Computed values

Crystal; Symmetry; Method; Result
CsLaHgS3; Cmcm; hybrid DFT (HSE06); theoretical E_g 2.96 eV
Rb₄NbSbCl₁₂; P4/mmm; r²SCAN+rVV10; formation energy from the elements -1.84 eV per atom
Fe₃O₄(OH); Cm; DFT (r2SCAN); magnetic moment 0.00 μB per atom
CuTeSeCl; P2₁/c; r²SCAN+D4; V/N 25.6 Å^3/atom